Within optB86b-vdW, a (001) film of NaSbS2 (about 11 Å thick, with Li for the outermost Na) is found to have an E_vac − E_CBM of 4.56 eV.

Within DFT (PBEsol), a (100)-oriented surface of Ba5SSe4 (Immm) (9.2 Å film) is found to have an E_vac − E_CBM of 2.07 eV.

A sheet of BSe (P-3m1) (2 layers) was studied in HSEsol, where its E_vac − E_CBM equals 2.60 eV.

A 2D sheet of In2TeSe (P-3m1) (1 layer) was studied in HSE06+D3 (remark: doubtful), where its E_vac − E_CBM equals 3.94 eV.